Within optB88-vdW, the (010) surface plane of Ti₂N₂S [Cmc2₁] (11.8 Å thick film) is found to have an electron affinity χ of 4.59 eV.
Within DD-RSH-CAM, substitutional Mn on the Zn site in ordered Cd₀.₅Zn₀.₅Te [P4̄m2] (1-in-8 replacement) is found to have a calculated largest energy gap near the Fermi level of 1.989 eV, a calculated HOMO-LUMO energy gap ΔEHL of 1.989 eV, a total spin magnetic moment of the cell of 5 μB and a largest on-site spin moment of 4.626 μB.
A neutral Mg monovacancy (site 1 of 2) in Mg₃Pd₁₂Al [P4/mmm] (32-atom supercell) was studied in PBEsol+DMFT, where its max. long-lived d moment (PM state) equals 0.112 μB and its max. instantaneous d moment equals 0.688 μB.
Within HSE06, the (010) surface plane of CdHgZn₃Te₅ [Cm] (8.8 Å thick film) is found to have a calculated E_gap of 2.19 eV.
Within r2SCAN, a neutral Sn monovacancy in La₄SnSbSe₂ [P2/m] (32-atom supercell) is found to have an average nearest-neighbor outward relaxation at the defect site of 0.043 angstrom and a maximum displacement of a host atom from its unrelaxed position of 0.057 angstrom.
The (110) surface of Al2GeTe [I-42d] (6.3 Å film) was studied in PBEsol+D3 (remark: doubtful), where its work function Φ equals 4.89 eV.
Within PBEsol, Hf2FeCu [P4/mmm] is found to have a speed of sound (longitudinal, polycrystalline) of 4.104 km s⁻¹, a transverse wave speed cT in a polycrystalline solid of 1.862 km s⁻¹ and a Debye temperature from elastic constants of 249.9 K.
Within r2SCAN, substitutional Ru on the Ti site in lithium niobate-type MgTiO₃ (1-in-8 replacement) (remark: doubtful: differences from other cells or methods may come from unequal k-meshes, smearings or other settings) is found to have a largest on-site spin moment of 1.260 μB.
Within HSE06, the (100) surface plane of LaPtPdAl₂ [P4/nmm] (8.7 Å thick film) is found to have a calculated E_gap of 0.00 eV.
Within PBEsol+DMFT, a neutral C-on-N antisite (site 2 of 3) in Ti4V2C3N3 [P3m1] (48-atom cell) is found to have a max. instantaneous d moment of 1.764 μB.
Within r2SCAN, a neutral Ti monovacancy in Ti₃Co₂Al₃ [P6̄2m] (pure-element reservoirs, 24-atom supercell) is found to have a formation energy of 3.60 eV.
Within HSE06, SrPtAl₆ [P4/mmm] is found to have a DOS within ~0.4 eV of EF of 0.251 states/eV per atom.
Substitutional Hf on the Ta site in TaCoSi [Pnma] (1-in-8 replacement) was studied in LDA (remark: doubtful: it includes the strain energy of another functional's geometry), where its energy of substitution equals -0.39 eV.
Within HSE06, a neutral Hf monovacancy in HfZrAu₂Ge₄ [P4mm] (pure-element reservoirs, 32-atom supercell) (remark: doubtful: it includes the strain energy of another functional's geometry) is found to have a formation energy of 3.18 eV.
Within HSE06, CaTiGeO₅ [C2/c] is found to have a calculated largest energy gap near the Fermi level of 4.516 eV and a calculated HOMO-LUMO energy gap ΔEHL of 4.516 eV.
Ti₃VN₄ [Pm3̄m] was studied in LDA, where its magnetic moment equals 0.00 Bohr magnetons per atom.